DFT results

Calculations on GaCrMoTe4 (P3m1) with r2SCAN+rVV10 yield a formation energy of -0.31 eV per atom.

With r2SCAN+U, we obtain for MgTi2O4 (Imm2) a formation energy of -3.01 eV per atom.

With HSE, we obtain for Ba3Sc4O9 (R-3) a formation energy of -3.35 eV per atom.

With r2SCAN+rVV10, we obtain for LaMg3InAs4 (Pnma) a formation energy of -0.86 eV per atom.